Task: estimate the r²SCAN+rVV10 result for BaIn2SnO6 [R-3] (remark: doubtful).
Answer: hole mass (harmonic mean over directions) 2.544 m_e

Q: What does r2SCAN give for TaWNiAl$_5$ [Pmm2]?
A: The energy of formation is -0.27 eV/atom.

Task: estimate the PBEsol result for Fe$_2$PtNi$_9$ [P4/mmm].
Answer: volume 11.0 Å³/atom

Task: estimate the PBEsol result for ZnRhTe [F-43m] (remark: doubtful: the k-mesh, or the interpolation on it, may be too coarse).
Answer: density of states within about 0.2 eV of the Fermi level 0.468 states/eV per atom